DFT results

HSE06 run on Si, substitutional S dopant, charge +1, spin 1/2, about C3v symmetry, nucleus: Si with 4 Si at 2.35 to 2.37 Å, 3.76 Å from the atom with the most spin, mean of 6 alike (remark: the isotropic part lacks core polarization) finished: ²⁹Si A-tensor principal component of least magnitude = -8.71 MHz, ²⁹Si hyperfine parameter A2 (principal values ordered by magnitude) = -9.36 MHz, ²⁹Si principal hyperfine coupling constant of largest magnitude = -10.8 MHz